Calculated properties

Task: estimate the DFT-r2SCAN result for orthorhombic AuSrO2 (Cmmm).
Answer: formation energy per atom -1.64 eV atom⁻¹

Task: estimate the DFT-PBEsol result for tetragonal PbAgSeF (P4/nmm).
Answer: formation energy per atom -1.04 eV atom⁻¹

Q: What does SevenNet-0 (machine-learned potential) give for monoclinic OsSc2LiO6 (P21/c)?
A: The formation energy per atom is -2.42 eV atom⁻¹.

Task: estimate the SevenNet-l3i5 (machine-learned potential) result for PdCoCu4 (Pmmm).
Answer: formation energy per atom 0.00 eV atom⁻¹

Q: What does PET-MAD-S 1.6+D3(BJ) (machine-learned potential) give for hexagonal NaKRbSb (P63mc)?
A: The formation energy per atom is -0.59 eV atom⁻¹.

Task: estimate the DFT (LDA) result for monoclinic Sn2CdO2Cl2 (C2/m) (remark: doubtful: it includes the strain energy of another functional's geometry).
Answer: formation energy per atom -1.44 eV atom⁻¹

Task: estimate the DFT-r2SCAN result for tetragonal PtRu2Nb (P4/mmm).
Answer: formation energy per atom -0.45 eV atom⁻¹

Q: What does DFT (LDA) give for cubic Cu3V (Fm-3m)?
A: The formation energy per atom is 0.15 eV atom⁻¹.

Task: estimate the SCAN+rVV10 result for monoclinic Al5Cu4Co (C2/m) (remark: doubtful: it includes the strain energy of another functional's geometry).
Answer: formation energy per atom -0.34 eV atom⁻¹

Task: estimate the DFT-r2SCAN result for tetragonal NiEuSi3 (I4mm) (remark: doubtful: it includes the strain energy of another functional's geometry).
Answer: formation energy per atom -0.59 eV atom⁻¹

Task: estimate the rVV10 result for monoclinic C8H4As2 (P21/c).
Answer: formation energy per atom 0.31 eV atom⁻¹

Q: What does MS1 give for orthorhombic Sn2CoNiPd4 (Pmmm) (remark: doubtful: it includes the strain energy of another functional's geometry)?
A: The formation energy per atom is -0.40 eV atom⁻¹.

Task: estimate the DFT-PBEsol result for trigonal Al3GaN2P2 (P3m1).
Answer: formation energy per atom -0.54 eV atom⁻¹

Q: What does DFT-r2SCAN give for trigonal CsPO2 (P3121)?
A: The formation energy per atom is -1.99 eV atom⁻¹.

Task: estimate the DFT-r2SCAN result for trigonal Ti2SiWC4 (P3m1).
Answer: formation energy per atom -0.08 eV atom⁻¹

Task: estimate the DFT-r2SCAN result for cubic AgRuP (F-43m).
Answer: formation energy per atom 0.07 eV atom⁻¹

Task: estimate the DFT-HSE06 result for orthorhombic ScBiO3 (Pcca).
Answer: formation energy per atom -2.39 eV atom⁻¹

Task: estimate the r2SCAN+rVV10 result for rhombohedral Hf3Se5Te (R3) (remark: doubtful: it includes the strain energy of another functional's geometry).
Answer: formation energy per atom -1.45 eV atom⁻¹

Task: estimate the r2SCAN+D3(BJ) result for ScSb3Se4Te2 (Cm) (remark: doubtful: it includes the strain energy of another functional's geometry).
Answer: formation energy per atom -0.60 eV atom⁻¹

Task: estimate the SevenNet-0 (machine-learned potential) result for orthorhombic NbZrO4 (Pmmm).
Answer: formation energy per atom -2.86 eV atom⁻¹

Task: estimate the rVV10 result for C7H7FO4 (P-1).
Answer: formation energy per atom -0.67 eV atom⁻¹

Task: estimate the r2SCAN+rVV10 result for ZrV4Se10 (P-3m1).
Answer: formation energy per atom -0.95 eV atom⁻¹

Q: What does DFT-r2SCAN give for tetragonal InFe2Ti (P4/mmm) (remark: doubtful: it relaxed to a cell whose proportions differ from the given one's by over 8%)?
A: The formation energy per atom is 0.01 eV atom⁻¹.

Task: estimate the DFT-r2SCAN result for cubic AlAg (Pm-3m).
Answer: formation energy per atom 0.08 eV atom⁻¹